Calculated properties

| Crystal | Symmetry | Case | Functional | Remark | Result |
|---|---|---|---|---|---|
| monoclinic CdMnSeTe | Cm | -0.75% [100] uniaxial strain | DFT (LDA) | - | maximum local spin moment 4.168 μB |
| tetragonal tantalum digermanide | I4/mmm | - | PBE+SOC | - | electronic density of states near the Fermi level (within about 0.2 eV) 0.271 states/eV per atom; average vF 7.802 10⁵ m/s |
| rhombohedral ordered In₀.₅Ga₀.₅AlO₃ | R3 | biaxially strained by +1.5% in the (0001) plane, cell otherwise fixed | DFT-PBEsol | - | directional harmonic mean hole mass ⟨1/mh*⟩⁻¹ 2.540 m_0; total energy per atom referenced to zero strain 6.739 meV per atom; direction-averaged in-plane stress σip (positive for tension) 7.589 GPa |
| hexagonal ordered Hf₀.₅Zr₀.₅N | P6̄m2 | +3% isotropic strain within the (0001) plane | DFT-PBEsol | - | calculated band gap 0.00 eV |
| W2S3Se | P3m1 | - | rev-vdW-DF2 | - | mass density 8.199 g/cm³; average nearest-neighbor distance 2.452 Å; unit-cell parameter a 3.209 Å; cell length c 24.66 Å; mean bond length between the W site and its 6 nearest neighbours 2.464 Å |
| ordered MoS₀.₅Se₁.₅ | - | two-dimensional crystal, isotropic in-plane strain of +1.5% | PBE0@PBE | doubtful | VBM depth below vacuum 6.21 eV |
| trigonal ordered TaReSe₀.₅Te₃.₅ | P3m1 | - | DFT (LDA) | - | electronic density of states near the Fermi level (within about 0.4 eV) 0.703 states/eV per atom |
| MnFePtNi5 | Imma | - | MACE-MPA-0 (machine-learned potential) | - | B0 205 GPa |